Relaxed structures from a DFT study of Cl on N's site beside Cl on N's site in free-standing monolayer h-BN

They can include metastable forms and reference structures, such as a clean host or a free molecule. Learned potentials proposed many of the starting structures, and made any amorphous part.

A slab (B81Cl2N79, charge -2), relaxed in HSE06:
162
Lattice="22.4557 0 0 -11.2278 19.4472 0 0 0 16" pbc="T T F"
N 16.145 3.62 6.512
B 17.379 4.354 6.513
B 16.214 2.182 6.644
N 13.681 3.611 6.628
N 18.582 3.65 6.558
B 14.921 4.338 6.563
N 14.92 5.786 6.572
N 17.405 5.795 6.563
B 16.175 6.506 6.598
N 7.508 1.419 6.75
N 12.475 1.438 6.735
N 14.964 1.452 6.702
B 11.228 2.158 6.74
B 13.718 2.166 6.684
N 11.206 3.603 6.734
B 12.445 4.332 6.686
N 12.438 5.778 6.701
B 13.686 6.503 6.663
B 18.674 6.467 6.741
N 13.688 7.947 6.726
N 16.184 7.945 6.685
B 14.944 8.663 6.736
N -6.187 16.532 6.732
B -4.948 17.256 6.717
N -7.404 18.679 6.715
N -4.936 18.694 6.691
N -2.458 18.702 6.744
B -6.188 19.413 6.713
B -3.707 19.423 6.724
B 15.002 0.017 6.829
N 5.026 1.404 6.766
N 9.99 1.429 6.754
N 17.46 1.485 6.752
B 6.25 2.133 6.794
B 8.74 2.148 6.77
B 18.712 2.234 6.809
N 8.722 3.593 6.808
B 9.96 4.323 6.791
N 9.952 5.769 6.829
B 11.196 6.498 6.792
N -3.767 7.912 6.799
N 11.198 7.943 6.844
B 17.45 8.637 6.764
B 12.447 8.669 6.817
N -4.996 10.077 6.82
N 14.952 10.102 6.802
B 16.215 10.802 6.82
N -6.23 12.239 6.838
B -4.97 12.941 6.838
N -7.464 14.401 6.839
N -4.957 14.377 6.802
B -6.207 15.103 6.789
B -3.708 15.095 6.801
N -3.699 16.533 6.75
N -1.211 16.54 6.83
B -7.438 17.257 6.762
B -2.458 17.26 6.771
B 0.033 17.27 6.85
N 0.027 18.712 6.8
N 2.52 18.73 6.849
B -1.221 19.432 6.765
B 1.271 19.443 6.794
B 17.522 0.068 6.934
N 2.552 1.364 6.901
B 3.756 2.102 6.881
N 6.232 3.576 6.876
B 7.467 4.306 6.876
B 19.792 4.282 6.946
N -2.572 5.727 6.896
N 7.461 5.752 6.942
B 8.703 6.485 6.916
B -2.499 8.58 6.938
B 9.954 8.665 6.939
N -2.49 10.037 6.946
N 12.453 10.111 6.879
B -3.732 10.769 6.881
B 13.708 10.829 6.859
N -3.723 12.214 6.874
N 13.717 12.267 6.895
B -2.471 12.928 6.904
B -7.478 12.97 6.859
N -2.462 14.372 6.859
B -8.712 15.143 6.895
B -1.216 15.097 6.882
N -8.69 16.565 6.858
N 1.28 16.554 6.921
B 2.529 17.291 6.931
N 5.027 18.766 6.932
B -8.647 19.387 6.866
N 3.736 3.536 6.992
B 4.964 4.273 6.976
B 6.202 6.456 7.031
N 8.707 7.931 6.972
N 9.962 10.111 6.996
B -1.241 10.75 7.009
B 11.211 10.842 6.964
N -1.229 12.202 6.976
N 11.221 12.285 7.014
B 0.018 12.929 7.009
B 12.473 13.009 6.968
N 0.029 14.377 6.958
N 12.484 14.445 6.989
B 1.276 15.111 6.981
N 3.779 16.584 7.016
B -9.929 17.336 7.011
B 5.035 17.333 7.027
N -9.875 18.735 7.028
N 20.01 1.735 7.132
B 1.204 1.869 7.141
B 2.433 4.165 7.121
N 4.961 5.718 7.057
B -1.288 6.348 7.078
B 3.683 6.394 7.139
N -1.268 7.83 7.054
N 6.213 7.905 7.086
B -0.024 8.551 7.119
B 4.954 8.606 7.146
B 7.458 8.646 7.056
N -0.004 10.017 7.09
N 7.472 10.096 7.102
B 1.241 10.751 7.12
B 6.225 10.814 7.15
B 8.719 10.839 7.074
N 1.26 12.207 7.083
N 8.734 12.287 7.116
B 2.507 12.947 7.103
B 9.982 13.031 7.089
N 2.522 14.396 7.058
N 5.022 14.436 7.136
N 9.997 14.475 7.128
B 3.772 15.142 7.075
B 6.276 15.2 7.146
B 11.245 15.216 7.087
N 6.294 16.647 7.113
N 11.263 16.65 7.127
B 7.56 17.433 7.135
N 7.576 18.881 7.085
B 20.102 0.276 7.173
N 1.212 3.368 7.186
N -0.068 5.56 7.207
N 2.443 5.636 7.173
B 1.167 6.323 7.199
N 1.21 7.811 7.181
N 3.71 7.856 7.17
B 2.453 8.56 7.18
N 2.483 10.027 7.168
N 4.978 10.063 7.167
B 3.728 10.775 7.169
N 3.753 12.232 7.154
N 6.247 12.267 7.166
B 5.001 12.985 7.158
B 7.497 13.024 7.155
N 7.519 14.477 7.168
B 8.772 15.247 7.164
N 8.799 16.701 7.177
B 10.061 17.5 7.191
N 10.107 18.959 7.232
B -0.081 4.005 7.286
B 0.256 0.247 7.465
B -1.591 3.152 7.503
Cl -1.844 3.469 9.436
Cl 0.464 0.354 9.488

A slab (B81Cl2N79, charge -2), relaxed in HSE06:
162
Lattice="22.4557 0 0 -11.2278 19.4472 0 0 0 16" pbc="T T F"
Cl -0.71 2.668 5.694
B -1.443 3.073 7.441
B 19.837 4.265 7.448
N -2.563 5.721 7.545
N 18.563 3.657 7.674
N 17.39 5.795 7.729
B 18.678 6.458 7.665
N -3.773 7.909 7.745
N 20.02 1.71 7.825
B 18.701 2.242 7.835
B 17.369 4.361 7.792
B -1.276 6.352 7.763
B 16.169 6.505 7.849
N -1.27 7.842 7.792
B -2.5 8.585 7.78
B 17.449 8.632 7.822
N -2.496 10.044 7.834
B 20.087 0.285 7.948
N 16.177 7.945 7.861
B -0.027 8.554 7.897
B 14.94 8.66 7.943
N -0.006 10.025 7.906
N -5.001 10.078 7.87
B -3.736 10.772 7.871
B -1.243 10.754 7.883
B 16.212 10.799 7.93
N -3.729 12.218 7.922
N -1.233 12.209 7.92
B -2.475 12.931 7.941
B 17.516 0.073 8.016
N 17.453 1.495 7.987
B 16.205 2.194 8.012
N 16.14 3.631 7.96
B 14.917 4.344 8.008
N -0.088 5.585 7.985
N 14.916 5.787 7.961
B 13.682 6.502 8.026
N 1.202 7.817 7.99
N 13.684 7.946 8.008
B 2.439 8.558 8.046
N 2.477 10.029 8.012
N 14.948 10.101 7.96
B 1.237 10.752 7.959
B 3.72 10.774 8.044
B 13.704 10.824 8.011
N -6.235 12.239 7.966
N 1.258 12.211 7.964
N 3.749 12.233 8.024
N 13.713 12.265 8.022
B -4.973 12.941 7.964
B 0.015 12.932 7.955
B 2.503 12.948 7.997
B -7.481 12.965 8.008
B 4.995 12.983 8.041
B 12.468 13 8.049
N -7.468 14.4 8.037
N -4.962 14.379 8.011
N -2.467 14.376 7.99
N 0.026 14.381 7.989
N 2.52 14.399 8.006
N 5.02 14.436 8.03
B -6.208 15.101 8.046
B -3.712 15.096 8.025
B -1.219 15.1 8.011
B 1.273 15.113 8.013
B 3.768 15.142 8.024
B 6.272 15.197 8.037
B 8.765 15.239 8.049
N 1.277 16.558 8.048
N 3.778 16.585 8.039
N 6.295 16.646 8.031
N 8.8 16.698 8.034
B 5.032 17.334 8.041
B 7.555 17.431 8.022
B 10.056 17.48 8.045
N 7.579 18.875 7.997
N 10.123 18.961 8.036
B 12.495 0 8.117
B 14.996 0.022 8.077
B 0.207 0.229 8.101
N 12.471 1.441 8.139
N 14.958 1.459 8.081
B 13.713 2.172 8.108
N 13.678 3.615 8.094
B 12.441 4.334 8.125
N 12.434 5.778 8.103
B 1.137 6.32 8.064
B 11.19 6.496 8.134
N 3.695 7.855 8.133
N 11.192 7.942 8.114
B 4.936 8.602 8.139
B 9.944 8.661 8.134
B 12.442 8.665 8.059
N 4.969 10.062 8.096
N 7.462 10.094 8.13
N 9.954 10.109 8.112
N 12.448 10.109 8.051
B 6.213 10.81 8.1
B 8.708 10.833 8.112
B 11.204 10.836 8.078
N 6.241 12.266 8.071
N 8.727 12.284 8.088
N 11.214 12.282 8.069
B 7.488 13.019 8.071
B 9.974 13.022 8.073
N 12.478 14.441 8.055
N 7.516 14.475 8.051
N 9.991 14.471 8.061
B -8.714 15.137 8.059
B 11.238 15.199 8.06
N -6.19 16.532 8.092
N -3.703 16.536 8.078
N -1.215 16.543 8.059
N -8.695 16.565 8.086
N 11.256 16.644 8.064
B -9.937 17.321 8.088
B -7.435 17.255 8.112
B -4.948 17.257 8.111
B -2.46 17.263 8.093
B 0.03 17.273 8.075
B 2.526 17.293 8.059
N -9.9 18.739 8.119
N -2.461 18.704 8.141
N 0.023 18.715 8.116
N 2.517 18.733 8.089
N 5.026 18.768 8.051
B -1.224 19.435 8.147
N 2.555 1.357 8.192
N 5.027 1.399 8.219
N 7.506 1.418 8.207
N 9.987 1.43 8.178
B 1.199 1.905 8.186
B 3.757 2.106 8.223
B 6.249 2.134 8.225
B 8.737 2.149 8.203
B 11.225 2.16 8.165
N 3.721 3.533 8.243
N 6.224 3.574 8.24
N 8.717 3.593 8.216
N 11.201 3.604 8.17
B 2.392 4.156 8.244
B 4.947 4.273 8.24
B 7.457 4.306 8.228
B 9.954 4.323 8.191
N 2.419 5.635 8.197
N 4.944 5.717 8.229
N 7.451 5.751 8.219
N 9.946 5.768 8.181
B 3.653 6.388 8.191
B 6.184 6.454 8.212
B 8.692 6.482 8.192
N 6.2 7.904 8.18
N 8.698 7.93 8.17
B 7.444 8.642 8.162
N -7.404 18.677 8.156
N -4.937 18.692 8.16
B -8.638 19.398 8.156
B -6.183 19.414 8.18
B -3.707 19.425 8.172
N 1.189 3.352 8.265
B -0.184 3.993 8.333
Cl -0.7 4.031 10.306

A slab (B81Cl2N79, charge +2), relaxed in rev-vdW-DF2:
162
Lattice="22.5838 0 0 -11.2919 19.5581 0 0 0 16" pbc="T T F"
Cl 0.066 1.76 6.511
N 19.991 1.528 7.02
B 20.795 2.656 6.972
B 20.034 0.044 7.072
N 17.48 1.444 7.149
B 18.66 2.188 7.076
N 18.711 3.625 7.08
B 20.002 4.252 7.088
N 7.52 18.869 7.141
N 10.017 18.874 7.099
B 11.3 19.401 7.082
B 16.226 2.182 7.231
B 17.474 4.366 7.2
N 8.777 16.683 7.245
B 7.514 17.397 7.214
B 10.022 17.376 7.222
B 6.221 19.554 7.175
N 15.007 1.446 7.306
N 16.249 3.625 7.25
B 15.004 4.359 7.336
N -2.471 5.684 7.282
N 17.549 5.791 7.257
B 16.289 6.527 7.322
B 18.828 6.47 7.289
N 7.529 14.502 7.343
N 10.038 14.507 7.344
B 6.269 15.216 7.326
B 8.778 15.216 7.312
B 11.293 15.215 7.34
N 3.755 16.656 7.343
N 6.271 16.676 7.267
N 11.29 16.689 7.292
B -10.024 17.37 7.341
B 4.998 17.378 7.283
N 4.994 18.831 7.25
N -10.018 18.87 7.294
B 3.727 19.554 7.309
B 13.758 2.178 7.39
N 13.769 3.626 7.401
N 15.038 5.802 7.356
B 13.786 6.532 7.419
N -3.75 7.916 7.354
N 13.798 7.976 7.42
N 16.308 7.964 7.355
B -2.504 8.653 7.415
B 15.051 8.696 7.39
B 17.571 8.667 7.361
N -5.011 10.116 7.388
N -2.504 10.101 7.423
N 15.057 10.142 7.399
N 12.548 10.153 7.437
B -3.759 10.84 7.41
B -6.268 10.853 7.399
B 11.295 10.876 7.445
B 13.803 10.869 7.414
N -6.27 12.305 7.417
N -3.762 12.292 7.434
N 6.278 12.325 7.448
N 8.787 12.331 7.426
N 11.294 12.33 7.41
N 13.803 12.322 7.409
B -7.523 13.033 7.418
B -5.014 13.024 7.439
B 5.02 13.041 7.428
B 7.53 13.047 7.406
B 10.04 13.048 7.394
B 12.549 13.043 7.4
N -7.527 14.49 7.434
N 2.506 14.478 7.418
N 5.02 14.493 7.371
N 12.546 14.503 7.381
B -8.777 15.208 7.412
B 1.248 15.199 7.437
B 3.756 15.204 7.376
N -8.78 16.675 7.42
N 1.246 16.65 7.435
B 2.493 17.376 7.385
N 2.49 18.827 7.379
B 2.55 0.017 7.5
N 12.523 1.446 7.463
B 11.279 2.178 7.545
B 12.524 4.358 7.479
N 12.538 5.805 7.478
B 11.291 6.534 7.533
N -1.25 7.905 7.511
N 11.294 7.981 7.509
B 10.044 8.708 7.535
B 12.545 8.704 7.456
N 0.001 10.107 7.515
N 7.537 10.157 7.539
N 10.042 10.157 7.489
B -1.254 10.839 7.464
B 1.255 10.849 7.517
B 3.771 10.867 7.533
B 6.283 10.878 7.519
B 8.79 10.879 7.485
N -1.255 12.288 7.46
N 1.254 12.296 7.474
N 3.767 12.313 7.467
B -2.509 13.019 7.457
B -0.003 13.02 7.465
B 2.507 13.028 7.452
N -5.019 14.478 7.472
N -2.512 14.471 7.481
N -0.004 14.471 7.461
B -6.268 15.204 7.472
B -3.762 15.199 7.5
B -1.258 15.197 7.485
N -1.26 16.648 7.513
N -6.275 16.664 7.516
N -3.766 16.653 7.548
B -7.515 17.384 7.492
B -0.008 17.375 7.486
N -0.01 18.826 7.508
B 1.235 19.554 7.451
N 10.034 1.447 7.61
N 11.282 3.627 7.553
B 10.041 4.359 7.623
N 10.042 5.807 7.607
B -1.253 6.462 7.575
N 8.792 7.984 7.603
B 0.001 8.664 7.569
B 2.524 8.695 7.647
B 7.544 8.711 7.61
N 2.515 10.133 7.561
N 5.029 10.151 7.569
B -5.01 17.379 7.572
B -2.508 17.376 7.56
N -2.51 18.827 7.612
N -7.523 18.851 7.56
B -1.257 19.555 7.58
B 5.046 0.004 7.681
B 7.541 -0.001 7.673
N 7.543 1.449 7.732
N 2.557 1.471 7.701
B 8.796 2.18 7.686
B 1.495 2.355 7.721
N 8.794 3.629 7.699
N 7.547 5.81 7.733
B 8.798 6.538 7.65
N 1.264 7.95 7.659
N 3.783 7.982 7.72
N 6.29 7.985 7.684
B 5.04 8.711 7.659
N -5.014 18.833 7.652
N 5.051 1.452 7.804
B 6.315 2.185 7.801
N 6.305 3.632 7.83
B 7.558 4.364 7.76
N 5.049 5.815 7.847
B 1.281 6.529 7.82
B 6.304 6.544 7.758
B 3.808 6.553 7.838
B 3.847 2.199 7.856
N 3.817 3.639 7.936
B 5.077 4.374 7.88
N 0.006 5.774 7.914
N 2.545 5.824 7.936
B 2.61 4.407 8.004
N 1.329 3.672 8.097
B 0.13 4.444 8.38
Cl -1.032 3.619 9.489

A slab (B81Cl2N79, charge +1, net moment 1 μB), relaxed in rev-vdW-DF2:
162
Lattice="22.5838 0 0 -11.2919 19.5581 0 0 0 16" pbc="T T F"
Cl -1.942 3.538 6.583
Cl 0.153 1.351 7.193
B 1.463 2.215 8.238
B 11.348 19.359 8.267
B -1.665 3.056 8.37
N 2.579 1.419 8.512
N 1.243 3.571 8.531
N -9.979 18.793 8.53
B -0.073 4.218 8.648
N 10.062 18.902 8.553
B -8.716 19.517 8.572
B 20.125 0.201 8.687
N 20.124 1.69 8.75
B 3.821 2.161 8.766
N 3.765 3.601 8.818
B 2.515 4.326 8.754
N -0.06 5.664 8.825
N 2.484 5.753 8.847
B 1.21 6.448 8.847
N 11.301 16.686 8.828
B -10.004 17.348 8.778
B 10.046 17.42 8.77
N -7.495 18.814 8.77
N 7.595 18.952 8.844
N 5.045 1.434 8.888
B 5.024 4.339 8.933
B 3.749 6.5 8.919
N 1.226 7.902 8.899
N 3.746 7.943 8.938
B 2.487 8.656 8.923
N 2.499 10.11 8.94
N 5.037 14.511 8.947
N 7.539 14.521 8.945
B 8.789 15.248 8.926
B 11.295 15.224 8.937
B 6.291 15.254 8.932
N -8.76 16.648 8.892
N 6.311 16.719 8.913
N 8.802 16.716 8.861
B -7.498 17.36 8.871
B 7.561 17.473 8.864
B -6.236 19.541 8.869
B 17.588 0.047 9
N 7.54 1.442 9.029
B 6.298 2.168 8.979
N 6.272 3.615 8.996
N 5.004 5.781 8.96
B -1.289 6.463 8.986
B 6.263 6.517 9.016
N -1.27 7.911 9.008
N 6.259 7.964 9.016
B -0.017 8.651 8.952
B 5.005 8.685 8.976
B 7.516 8.698 9.049
N -0.006 10.102 8.971
N 5.01 10.135 8.972
N 7.518 10.149 9.031
B -1.256 10.84 9.016
B 1.249 10.841 8.956
B 3.756 10.855 8.954
B 6.266 10.873 8.992
B 8.773 10.879 9.048
N -1.248 12.291 9.012
N 1.259 12.294 8.967
N 3.768 12.311 8.954
N 6.275 12.327 8.974
N 8.779 12.334 9.016
B -2.501 13.02 9.034
B 0.007 13.022 8.99
B 2.514 13.033 8.962
B 5.023 13.053 8.957
B 7.528 13.061 8.979
B 10.033 13.057 9.016
N -7.519 14.48 9.026
N -5.007 14.474 9.034
N -2.496 14.471 9.021
N 0.013 14.475 8.997
N 2.524 14.487 8.971
N 10.039 14.515 8.963
N 12.547 14.499 8.995
B -8.77 15.197 8.979
B -6.258 15.195 9.007
B -3.748 15.196 9.019
B -1.24 15.199 9.012
B 1.268 15.208 8.993
B 3.777 15.225 8.963
N -6.254 16.646 8.953
N -3.747 16.647 9.004
N -1.239 16.651 9.024
N 1.272 16.659 9.018
N 3.787 16.678 8.981
B -4.995 17.368 8.968
B -2.49 17.374 9.022
B 0.016 17.381 9.039
B 2.526 17.392 9.025
B 5.039 17.417 8.965
N -4.997 18.821 8.953
N -2.494 18.825 9.038
N 5.046 18.865 9.021
B -3.742 19.55 9.01
B 12.558 0.002 9.112
B 15.07 0.015 9.107
N 10.042 1.446 9.11
B 8.793 2.172 9.084
B 18.805 2.218 9.116
N 8.777 3.621 9.102
B 7.528 4.347 9.058
B 19.936 4.355 9.108
N 7.516 5.794 9.064
B 8.771 6.525 9.108
N 8.768 7.974 9.097
B -2.52 8.664 9.1
B 10.023 8.703 9.126
N -2.51 10.113 9.074
N 10.025 10.154 9.095
B -3.764 10.849 9.107
B 11.28 10.878 9.106
N -6.272 12.309 9.105
N -3.758 12.297 9.07
N 11.284 12.33 9.061
N 13.796 12.322 9.098
B -7.526 13.031 9.079
B -5.011 13.024 9.071
B 12.542 13.045 9.055
N 0.013 18.831 9.076
N 2.526 18.842 9.082
B -1.24 19.554 9.077
N 12.547 1.451 9.173
N 15.056 1.46 9.215
N 17.569 1.48 9.156
B 11.293 2.176 9.163
B 13.795 2.18 9.235
N 11.28 3.625 9.196
B 10.029 4.351 9.155
N -2.546 5.769 9.15
N 10.022 5.8 9.159
B 11.274 6.529 9.204
N -3.779 7.958 9.214
N 11.274 7.979 9.182
B 12.528 8.704 9.203
B 17.549 8.692 9.234
N -5.024 10.135 9.17
N 15.044 10.149 9.193
N 12.533 10.153 9.157
B 13.79 10.872 9.151
B 16.305 10.862 9.159
B 16.3 2.19 9.271
N 13.779 3.629 9.295
B 12.527 4.355 9.256
N 12.525 5.804 9.264
B 13.775 6.533 9.303
B 18.784 6.52 9.271
N 13.781 7.98 9.264
N 16.291 7.979 9.297
B 15.036 8.703 9.255
N 16.271 3.634 9.39
N 18.745 3.644 9.374
B 15.02 4.36 9.361
B 17.498 4.373 9.417
N 15.028 5.808 9.367
N 17.531 5.812 9.392
B 16.276 6.537 9.363

A slab (B81Cl2N79), relaxed in rev-vdW-DF2:
162
Lattice="22.5838 0 0 -11.2919 19.5581 0 0 0 16" pbc="T T F"
Cl -0.642 2.522 5.87
B 20.803 2.744 7.223
N 20.036 1.613 7.741
B 19.991 4.24 7.748
B 20.143 0.161 7.947
N -2.51 5.701 7.894
B 18.731 2.213 7.995
N 18.706 3.649 8.003
B 18.817 6.471 7.999
N -3.765 7.926 8.042
N 7.588 18.935 8.034
B 17.579 0.033 8.103
B 17.486 4.372 8.124
N 17.53 5.805 8.075
B -1.269 6.43 8.125
B 16.281 6.532 8.136
N -1.26 7.894 8.095
N 16.293 7.974 8.117
B -2.507 8.643 8.055
B -0.01 8.637 8.137
B 15.04 8.702 8.149
B 17.564 8.67 8.082
N -5.017 10.121 8.092
N -2.504 10.099 8.07
N 0 10.095 8.12
N 15.047 10.149 8.142
B -3.756 10.836 8.085
B -1.25 10.828 8.097
B 1.254 10.834 8.133
B 16.312 10.856 8.121
N -6.268 12.306 8.133
N -3.753 12.288 8.107
N -1.244 12.283 8.109
N 1.264 12.289 8.126
N 3.774 12.311 8.141
B -5.007 13.019 8.13
B -2.497 13.012 8.116
B 0.01 13.014 8.123
B 2.518 13.028 8.133
B 5.029 13.055 8.14
N -2.493 14.464 8.141
N 0.015 14.468 8.138
N 2.526 14.482 8.135
N 5.043 14.512 8.128
N 7.556 14.544 8.131
B 1.269 15.201 8.146
B 3.781 15.221 8.133
B 6.299 15.26 8.122
B 8.811 15.296 8.133
N 3.785 16.672 8.142
N 6.314 16.718 8.109
N 8.836 16.769 8.112
B 5.04 17.409 8.129
B 7.573 17.475 8.087
B 10.094 17.534 8.147
N 5.035 18.856 8.145
N 10.142 19.045 8.13
B 12.549 -0.002 8.23
B 15.059 0.009 8.201
N 15.031 1.457 8.245
N 17.523 1.472 8.15
B 16.269 2.192 8.22
N 16.252 3.638 8.228
B 15.009 4.362 8.242
N 12.521 5.808 8.248
N 15.025 5.81 8.206
B 6.252 6.51 8.249
B 8.762 6.526 8.245
B 11.269 6.533 8.241
B 13.774 6.535 8.216
N 1.242 7.908 8.179
N 3.745 7.929 8.224
N 6.258 7.962 8.229
N 8.766 7.978 8.228
N 11.273 7.984 8.22
N 13.781 7.984 8.188
B 2.495 8.653 8.184
B 5 8.676 8.211
B 7.512 8.7 8.217
B 10.02 8.71 8.215
B 12.529 8.711 8.197
N 2.507 10.11 8.154
N 5.014 10.133 8.181
N 7.521 10.155 8.194
N 10.027 10.164 8.196
N 12.534 10.161 8.181
B 3.761 10.854 8.158
B 6.269 10.878 8.176
B 8.775 10.892 8.185
B 11.282 10.892 8.184
B 13.793 10.881 8.161
N 6.284 12.336 8.153
N 8.786 12.349 8.166
N 11.287 12.346 8.175
N 13.797 12.331 8.162
B -7.523 13.039 8.155
B 7.538 13.082 8.15
B 10.039 13.083 8.166
B 12.545 13.067 8.172
N -7.518 14.488 8.174
N -5.002 14.468 8.155
N 10.048 14.543 8.158
N 12.548 14.521 8.181
B -8.77 15.224 8.191
B -6.255 15.196 8.179
B -3.746 15.191 8.161
B -1.239 15.192 8.152
B 11.3 15.27 8.177
N -6.248 16.642 8.209
N -3.744 16.641 8.19
N -1.238 16.644 8.179
N -8.764 16.671 8.22
N 1.27 16.653 8.168
N 11.308 16.733 8.192
B -10.011 17.419 8.231
B -7.498 17.368 8.233
B -4.995 17.367 8.213
B -2.492 17.369 8.198
B 0.014 17.374 8.189
B 2.523 17.386 8.17
N -4.993 18.816 8.24
N -2.495 18.82 8.225
N 0.008 18.825 8.219
N 2.516 18.835 8.204
B -3.746 19.546 8.241
B -1.247 19.55 8.234
B 0.163 0.209 8.279
N 2.523 1.409 8.338
N 5.028 1.429 8.282
N 7.531 1.438 8.256
N 10.032 1.443 8.254
N 12.532 1.448 8.259
B 3.766 2.143 8.309
B 6.275 2.16 8.268
B 8.779 2.169 8.258
B 11.279 2.174 8.263
B 13.777 2.181 8.264
N 3.741 3.582 8.295
N 6.259 3.609 8.266
N 8.767 3.62 8.262
N 11.269 3.626 8.269
N 13.765 3.631 8.271
B 4.997 4.322 8.273
B 7.511 4.342 8.261
B 10.017 4.351 8.262
B 12.516 4.357 8.265
N 2.474 5.714 8.319
N 4.997 5.77 8.266
N 7.509 5.792 8.252
N 10.016 5.803 8.253
B 1.231 6.454 8.279
B 3.731 6.47 8.268
N -7.483 18.81 8.269
N -9.993 18.863 8.288
B -8.72 19.529 8.301
B -6.24 19.541 8.266
B 1.183 1.95 8.426
B 2.457 4.245 8.351
N -0.023 5.71 8.392
N 1.19 3.46 8.508
B 0.077 4.326 8.839
Cl -1.051 3.738 10.13

A slab (B81Cl2N79, charge -1, net moment 1 μB), relaxed in r2SCAN+rVV10:
162
Lattice="22.4948 0 0 -11.2474 19.4811 0 0 0 16" pbc="T T F"
Cl -0.741 2.592 5.771
B -1.616 2.872 7.355
B 19.91 4.256 7.701
N -2.536 5.713 7.74
N 20.012 1.664 7.822
B 20.095 0.222 7.931
B -1.272 6.4 7.883
B 18.728 6.461 7.866
N -3.764 7.913 7.875
N -1.265 7.871 7.873
B -2.502 8.612 7.865
B -0.018 8.592 7.939
B 17.488 8.644 7.924
N -5.003 10.091 7.921
N -2.497 10.067 7.886
N -0.003 10.054 7.94
B -3.742 10.796 7.909
B -1.245 10.784 7.919
N -3.736 12.243 7.931
N -1.236 12.237 7.943
B -2.483 12.961 7.948
B 18.711 2.226 8.046
N 17.451 5.794 7.994
B 16.214 6.511 8.035
N 1.217 7.854 8.001
N 16.221 7.95 7.98
B 2.462 8.596 8.036
B 14.976 8.671 8.009
N 2.488 10.059 8.013
N 12.478 10.122 8.037
N 14.982 10.113 7.984
B 1.245 10.785 7.979
B 3.736 10.802 8.034
B 11.231 10.85 8.043
B 13.734 10.839 8.005
B 16.245 10.817 7.952
N 1.26 12.24 7.986
N -6.244 12.26 7.955
N 3.758 12.259 8.025
N 6.255 12.286 8.042
N 8.746 12.301 8.04
N 11.239 12.298 8.025
N 13.74 12.283 7.993
B -7.493 12.988 7.977
B -4.984 12.968 7.951
B 0.014 12.963 7.976
B 2.509 12.976 8.012
B 5.007 13.005 8.033
B 7.505 13.035 8.035
B 9.995 13.035 8.027
B 12.493 13.018 8.007
N -7.484 14.428 7.984
N -4.976 14.41 7.972
N -2.476 14.408 7.978
N 0.022 14.412 8.004
N 2.522 14.427 8.029
N 5.027 14.459 8.034
N 7.528 14.492 8.023
N 10.009 14.488 8.014
N 12.5 14.463 8.004
B -6.224 15.134 7.987
B -3.724 15.13 7.988
B -1.227 15.133 8.008
B 1.271 15.144 8.033
B -8.732 15.163 7.999
B 3.772 15.167 8.044
B 6.279 15.212 8.031
B 8.779 15.248 8.012
B 11.258 15.215 8.011
N -8.719 16.599 8.012
N -6.212 16.571 8.008
N -3.718 16.573 8.018
N -1.224 16.579 8.043
N 6.299 16.664 8.039
N 8.809 16.713 8.001
N 11.271 16.666 8.015
B -9.962 17.349 8.027
B -7.458 17.294 8.022
B -4.966 17.295 8.026
B -2.472 17.3 8.046
B 7.558 17.434 8.018
B 10.065 17.482 8.005
N -7.436 18.724 8.049
N 7.578 18.886 8.014
N 10.123 18.975 8
B 17.534 0.056 8.102
B 0.185 0.215 8.076
N 2.53 1.381 8.109
N 5.018 1.414 8.094
N 7.509 1.428 8.105
N 10 1.437 8.138
B 3.75 2.121 8.115
B 6.251 2.145 8.109
B 8.748 2.158 8.128
N 3.714 3.552 8.137
N 6.229 3.588 8.127
N 8.731 3.603 8.14
N 18.652 3.656 8.057
B 4.956 4.29 8.135
B 7.472 4.318 8.134
B 17.434 4.364 8.113
N -0.065 5.643 8.074
N 4.959 5.735 8.142
N 7.469 5.764 8.133
N 9.97 5.778 8.14
N 12.467 5.786 8.149
N 14.961 5.792 8.125
B 1.177 6.379 8.076
B 3.682 6.418 8.133
B 6.207 6.472 8.13
B 8.716 6.495 8.128
B 11.219 6.506 8.129
B 13.717 6.51 8.114
N 3.712 7.881 8.093
N 6.22 7.922 8.112
N 8.721 7.943 8.109
N 11.221 7.953 8.098
N 13.72 7.955 8.063
B 4.96 8.627 8.09
B 7.468 8.659 8.099
B 9.971 8.674 8.091
B 12.473 8.676 8.066
N 4.985 10.085 8.063
N 7.483 10.111 8.075
N 9.979 10.123 8.066
B 6.233 10.83 8.06
B 8.732 10.848 8.061
N 1.274 16.59 8.069
N 3.78 16.613 8.071
B 0.024 17.308 8.077
B 2.525 17.323 8.095
B 5.033 17.355 8.075
N -4.96 18.736 8.054
N -2.474 18.744 8.079
N -9.934 18.778 8.064
N 0.018 18.753 8.116
N 2.518 18.766 8.143
N 5.029 18.794 8.119
B -8.67 19.443 8.073
B -6.206 19.458 8.065
B -3.723 19.466 8.079
B -1.232 19.473 8.112
B 12.511 0.001 8.151
B 15.016 0.018 8.165
N 12.492 1.446 8.184
N 14.986 1.459 8.219
N 17.481 1.483 8.178
B 1.179 1.921 8.164
B 11.242 2.166 8.167
B 13.736 2.175 8.21
B 16.231 2.192 8.219
N 1.159 3.394 8.242
N 11.226 3.612 8.172
N 13.715 3.62 8.209
N 16.196 3.633 8.218
B 2.402 4.189 8.175
B 9.975 4.332 8.151
B 12.47 4.34 8.179
B 14.959 4.349 8.19
N 2.435 5.664 8.157
B -0.096 4.169 8.475
Cl -0.776 3.945 10.229
